r²SCAN gives a disordered solid solution of CuGa0.75Fe0.25S2 (space group I-42d) a heat of mixing of 5.3 meV per atom, an Ω (regular solution model) of 0.114 eV per shared site, a net spin magnetic moment per atom of 0.00 μB per atom and a unit-cell volume increase over the Vegard value of 0.3 %.